First-principles data

At the r2SCAN with half a core hole level, an O atom (neighbours In at 2.07 Å (which has 4 O), Ga at 2.11 Å (6 O), In at 2.17 Å (6 O), In at 2.21 Å (5 O)) in amorphous In-Ga-O with In:Ga = 3:1 (melt-quench model no. 7, without defects, 1 eV smearing, energy calibration from the experimental ZnO peak position) (remark: not checked against measurements; a learned potential made the glass) shows an O K-edge absorption cross section at the 1st of 3 peaks of 0.96 Mb, a peak absorption cross section at the oxygen K edge (2nd peak out of 3) of 1.12 Mb and an O K-edge absorption cross section at the 3rd of 3 peaks of 0.91 Mb. At the r2SCAN + T-matrix and Boltzmann transport level, substitutional I on the C site (I(C)) in beta-SiC (1E20 defects/cc, defect charge +1, free-carrier scattering off) (remark: this method missed its lab check on dopants that give free carriers; the defect's scattering is probably a little low) shows a mean phonon relaxation rate due to defect scattering at 2 THz of 3.2 ns⁻¹, a mean phonon relaxation rate due to defect scattering at 3 THz of 490 ns⁻¹, a mean phonon relaxation rate due to defect scattering at 4 THz of 100 ns⁻¹, a mean phonon relaxation rate due to defect scattering at 6 THz of 51 ns⁻¹, a mean phonon relaxation rate due to defect scattering at 8 THz of 97 ns⁻¹ and a mean phonon relaxation rate due to defect scattering at 12 THz of 110 ns⁻¹. At the binary-encounter-Bethe (BEB) theory on G0W0 levels//ωB97X-D3(BJ) level, gaseous SiCl2BrI (name: bromodichloroiodosilane) (remark: this method missed its lab check) shows a maximum total electron-impact ionization cross section of 18.8 Å². According to r2SCAN, polar o-ZrO₂ co-doped on the cation sublattice with Sc (6.25%) and W (3.12%) (0 GPa, one Zr₂₉Sc₂WO₆₄ quasirandom supercell, spatially uniform +P to −P switching, tetragonal pathway) (remark: not checked against measurements) has a transition-state energy for polarization switching, relative to the initial polar state of 40.7 meV per formula unit, a relative energy of the reversed state (initial state = 0, dopants not redistributed) of -0.8 meV per formula unit and a half the switched polarization along c of 50.8 μC cm⁻². At the r2SCAN ΔSCF on HSE06 geometries level, an added P atom (bonded to 3 Si at 2.22 to 2.28 Å; 3.9 Å into the Si from the interface) at P on Si's site with added H (charge 0; 3.2 Å into the Si from the interface) in a stack of (001)Si/SiO₂ structure (remark: atoms' shifts narrowly missed their lab check; one small model of the interface) shows a Si-VBM-referenced P 2p3/2 binding energy Eb with single-line calibration to experiment of 128.40 eV. At the PBEsol on r2SCAN geometries level, interstitial In in amorphous WO₃ (EF at midgap) (remark: not checked against measurements; a learned potential made the glass) shows a most stable charge state of 3 e. According to HISS, an interstitial O defect in the near-interface region of an amorphous HfO₂/monolayer WS₂ stack (0.1 Å into the monolayer WS2 from interface 1, bonded to 1 S at charge 0, bonded to 1 H + 1 Hf at charge -2, Fermi level at the VBM of monolayer WS2, against O2 molecules) (remark: one site in one model; not checked against measurements) has a ΔHf (q = 0) of -0.52 eV and a ΔHf (q = -1) of 1.49 eV. According to HSE06 ΔSCF on r2SCAN geometries, an O atom (neighbours In at 2.06 Å (which has 4 O), In at 2.21 Å (6 O), In at 2.24 Å (5 O), In at 2.25 Å (6 O); 2.52 Å from the defect) at an O vacancy (charge +2; the missing O was bonded to 3 In and 1 Zn; nearest metals Zn at 2.2 Å, In at 2.4 Å, In at 2.5 Å, In at 2.6 Å and In at 3.0 Å) in amorphous In-Ga-Zn oxide (In:Ga:Zn = 5:1:3) (remark: not checked against measurements; a learned potential made the glass; without the cell's charged background, about 0.2 eV higher per unit of positive charge) has an O 1s chemical shift in binding energy, referenced to the average of all O sites in the defect-free film of 0.30 eV. According to r2SCAN-D4//ωB97X-D3(BJ), the reactant-side complex (gas-phase ligand exchange, YCl₃ + AlH(CH₃)₂ → YHCl₂ + Al(CH₃)₂Cl) (multiplicity: singlet) (remark: not checked against measurements) has an enthalpy minus the summed enthalpies of the isolated reactants, all at 298 K of -140.1 kJ mol⁻¹. At the r2SCAN level, TaSi₂ [P6₂22, No. 180] (C40 crystal, shear plane (0001), shear direction [011̄0], cell otherwise free to relax) (remark: this method missed its lab check) shows an ideal shear strength (first maximum of the true stress) of 21.9 GPa and a theoretical strength as a fraction of the shear modulus (τth/μ) of 0.146. At the PW6B95-D3(BJ)//ωB97X-D3(BJ) level, the gas-phase protolysis Sc(N(CH3)2)3 + HBr → Sc(N(CH3)2)2Br + HN(CH3)2 (remark: the same calculation in ωB97M-V missed its lab check on transition metals' reaction enthalpies) shows a ΔH_rxn at 298 K of -134.2 kJ mol⁻¹. At the rev-vdW-DF2 level, the reaction Ru(Me-amd)2(CO)2* → Ru(CH3NC(CH3)NCH2)(Me-amd)(CO)2* + H* on Al-terminated RuAl(100) precovered with 1.9 Me-amd per nm² (1.61 nm² cell, Me-amd: N,N'-dimethylacetamidinate) (remark: this method missed its lab check on clean surfaces' barriers) shows a reaction barrier measured from the adsorbed reactant of 1.32 eV. According to r2SCAN, Be [P6₃/mmc, No. 194] (stretched along [101̄0], otherwise unconstrained) has a transverse strain along [1̄21̄0] at 1% tensile strain of -0.1 %, a transverse strain along [1̄21̄0] at 2.5% tensile strain of -0.2 %, a transverse strain along [1̄21̄0] at 5% tensile strain of -0.2 %, a transverse strain along [1̄21̄0] at 7.5% tensile strain of -0.2 %, a transverse strain along [1̄21̄0] at 10% tensile strain of 0.0 % and a transverse strain along [1̄21̄0] at 12.5% tensile strain of 0.0 %. At the ωB97M-V/SMD//B3LYP-D4 with 12 explicit outer waters level, Cr(C₂O₄)₂(H₂O)₂⁻ (aq) (octahedral, quartet, ligand bound by 4 carboxyl O; ligand, in any protonation state: oxalate) shows a total IAO charge on the outer water molecules of 0.13 e. According to ωB97M-V//r2SCAN+rVV10, the reaction GaCl3(g) → GaCl2* + Cl* (dissociative adsorption; GaCl2 goes to the P atom and Cl to the In atom) at two bonded surface atoms (bare In and bare P) on InP(110) surface without adsorbates (1.47 nm² surface cell) (remark: not checked against measurements) has a ΔE_ads before reaction (negative if bound) of -2.54 eV and an overall reaction energy, from the separated reactants to the product of -1.99 eV. According to r2SCAN, Au in solid solution in W₂C [P3̄1m, No. 162] (Δμi ≤ 0 and vacancy E_f ≥ 0 as the only bounds on the rich limits, no limits from other compounds) (remark: this method missed its lab check) has an activation energy for W-vacancy-mediated diffusion at equilibrium under W-rich conditions, referenced to the most stable site of 4.10 eV and an activation energy for W-vacancy-mediated diffusion at equilibrium under C-rich conditions, referenced to the most stable site of 4.06 eV. According to rev-vdW-DF2, the reaction Al(C2H5)(EtCp)* → Al(C2H5)* + (EtCp)* on Al-terminated NiAl(100) (remark: this method puts whole depositions too far uphill; an adsorbate's ring lies on the surface, and has nearly left its metal) has a reaction energy for separately adsorbed reactants and products of -1.19 eV. At the r2SCAN level, a complex of substitutional B on the Al site and substitutional Y on the Al site (B(Al)–Y(Al)) in wurtzite AlN (charge +1, Cs symmetry, local vibrational mode: the 2nd highest of 2) shows a fractional contribution of the defect's boron atom to the kinetic energy of the mode of 0.56, a mode kinetic energy fraction on N at 1.53 Å from the defect B atom (higher value of 2 such neighbors) of 0.12, a kinetic energy distribution (KED) fraction for the more weakly contributing of 2 N atoms located 1.53 Å from the defect B of 0.11, a fraction of the mode's kinetic energy on one N atom 1.46 Å from the defect B atom of 0.03 and a tilt of the defect B atom's oscillation direction away from the c-axis of 89 deg. According to r2SCAN+rVV10, the band of the C-H stretch of CH2 bonded to C and N (the lower in wavenumber of 2 such; one mode per cell) at the reacting site after the step O-H* + SiMe3(NEt2) → O-SiMe2(NEt2)* + CH4 on SiO₂(101) (α-cristobalite, 4.9 single silanols/nm²) (cell area 1.6 nm²) (remark: the product may have lower forms) has a mean internuclear distance r of the bonds taking part in the stretch of 1.099 Å and an axial component of the bond's Cartesian interatomic force constant of 27.8 eV/Å². According to r2SCAN, interstitial Y in amorphous W₃₉Si₂₃N₃₈ (initially placed in the largest voids and relaxed, averaged over sites) (remark: this method missed its lab check; a learned potential made the glass; a lower path may be missing; the glass settled further at some sites; single hops understate the barrier to diffusion) has a minimum single-hop barrier of 2.69 eV. According to HSE06, a Si atom (bonded to 1 F at 1.62 Å, 1 O at 1.62 Å and 2 Si at 2.32 to 2.35 Å; bonded to the added F; 1.1 Å into the Si from the interface) at a regular Si-Si bond with added F (charge 0; spin moment 1 μB; 0.9 Å into the Si from the interface) in a stack of (001)Si/Si₄O₅N₂ structure (remark: one small model of the interface; a bond of the stack has broken) has a net charge on Si from ground-state IAO population analysis of 1.09 e. According to PBE0-D3(BJ) on r2SCAN+rVV10 geometries, one He atom in a-WO₃ (at the limiting aperture of a single model cell, centered 3.65 Å from the closest atom of the undeformed glass, with a nearest contact of 3.64 Å from diffusant He to network O) (remark: not checked against measurements; a learned potential made the glass; its cells are open ones, with large voids; the top is approximate, as no saddle converged) has a bottleneck energy of the easiest permeation path through the glass, relative to the permeant in vacuum of -0.02 eV. At the PBEsol level, intergranular diffusion of O along the Σ9 (221)[11̄0] symmetric tilt boundary in fcc Cu (remark: the same calculation in r2SCAN missed its lab check) shows an O interstitial migration barrier along [11̄0] of 0.13 eV and an O interstitial migration barrier along [114̄] of 1.09 eV. According to HSE06 ΔSCF on r2SCAN+rVV10 geometries, a C atom (bonded to 3 H and N; one of 4 alike) of intact adsorbed Hf(NEtMe)4 on clean Si(100)-p(2×2) with buckled dimers (adsorbate coverage of 0.42 per nm²) (remark: not checked against measurements) has a carbon 1s core-electron binding-energy shift relative to C bonded to 3 H and N in gaseous Hf(NEtMe)4, averaged over 4 such atoms of 0.04 eV. At the LAK on r2SCAN geometries level, an O atom (neighbours Zn at 1.94 Å (which has 4 O), Zn at 2.13 Å (4 O), In at 2.14 Å (6 O), In at 2.22 Å (3 O); 2.91 Å from the defect) at an O vacancy with one H 2.6 Å away (charge -1; as H on metal; the missing O was bonded to 2 In and 1 Zn; the metals nearest to the vacant site are In at 1.5 Å, In at 1.9 Å, Zn at 3.3 Å, Zn at 3.4 Å and Zn at 3.5 Å) in reduced-density amorphous InGaZnO₄ (ρ = 5.53 g cm⁻³) (remark: such values missed their lab check; a learned potential made the glass; the structure isn't a minimum in HSE06; metals trap two of the electrons, and in HSE06 such forms are almost never as stable as charge +1) shows a ¹⁷O quadrupolar coupling constant C_Q of 1.73 MHz and an asymmetry parameter η of the electric field gradient tensor of 0.60. According to r2SCAN-D4/SMD//B3LYP-D4, the breaking of the In-N bond in a cluster model of InN, InF₂(H₂O)-NHIn(OH)₂(H₂O), by HF with H₃O⁺ participation in the aqueous phase (reactants plus 3 explicit H2O, preformed etchant complex conc. 1 M, incoming group attaches to the metal first) (remark: this method missed its lab check; the change with temperature is unreliable; the metal has fewer neighbors than in many solids, so may react far more easily than its film; the metal may hold too few waters; ωB97M-V's barriers on metals are below measured ones; forms with a further bridge, which can be much lower, were left out) has a lg(k/s⁻¹) per bond from Eyring theory at 80 °C and c(preassociated etchant) = 1 mol/L of 1.1. At the r2SCAN with HSE06 band edges level, interstitial Zn (Znᵢ) in cubic diamond (C) (remark: a lower state may be missing; not converged with the cell's size; a charge may not be stable; the host's gap may be too narrow) shows a double acceptor level (−1/−2) above Ev of 5.01 eV and a double acceptor level (−1/−2) below Ec of 0.29 eV. According to PBEsol on HSE06 geometries, a complex of substitutional N on the P site and substitutional S on the P site (N(P)–S(P)) in zincblende GaP (q = 0, S = 1/2, approximate Cs symmetry) (remark: this charge is never the stable one) has a total spin population on the Ga atoms of 0.52 electrons, a total spin population on the N atoms of 0.09 electrons, a total spin population on the P atoms of 0.34 electrons and a total spin population on the S atoms of 0.05 electrons. At the LAK on r2SCAN geometries level, a Zn atom (bonded to 4 O; to 5 O without the defect; 3.26 Å from the defect) at an O vacancy (charge +2; the missing O was bonded to 2 In and 2 Zn; nearest metals In at 2.4 Å, In at 2.4 Å, Zn at 2.5 Å, Zn at 2.5 Å and Zn at 2.8 Å) in amorphous In-Zn oxide (In:Zn = 1:2) (remark: such values missed their lab check; a learned potential made the glass; includes a lasting rearrangement of the glass) shows a ⁶⁷Zn quadrupolar coupling constant C_Q of 14.6 MHz. At the r2SCAN+rVV10 on rev-vdW-DF2 geometries level, an ordered monolayer of the alkyne C8H6 (R-C≡CH → RCC* + ½ H2, R = phenyl) on clean Co(0001) (2-molecule cell, 4.76 molecules/nm²) (remark: not checked against measurements) shows an average reaction energy per adsorbate (uncoated surface and gas as reference, negative = favourable) of -2.28 eV and a substrate workfunction (WF) before SAM deposition of 5.14 eV. At the optB88-vdW on rev-vdW-DF2 geometries level, an ordered monolayer of the amine C4H11N (R-NH2 → RNH2*, R = butyl) on clean Pd(111) (1-molecule cell, 5.09 molecules/nm²) (remark: this kind of calculation missed its lab check; r2SCAN+rVV10's magnetism here may be an artefact; such changes were mostly too negative; noisy by about 0.05 eV) shows a WF shift vs. uncoated substrate of -3.17 eV. At the LAK on r2SCAN geometries level, an O atom (neighbours Zn at 2.00 Å (which has 4 O), Zn at 2.00 Å (3 O), Zn at 2.14 Å (4 O), In at 2.22 Å (6 O); 3.25 Å from the defect) at an O vacancy (charge 0; the missing O was bonded to 4 Zn; nearest metals Zn at 1.6 Å, Zn at 1.8 Å, Zn at 1.8 Å, Zn at 2.2 Å and Zn at 2.7 Å) in amorphous In-Zn-O with In:Zn = 1:5 (remark: such values missed their lab check; a learned potential made the glass; it may ionize in a larger cell) shows a ¹⁷O quadrupolar coupling constant C_Q of 0.81 MHz and an asymmetry parameter η of the electric field gradient tensor of 0.36.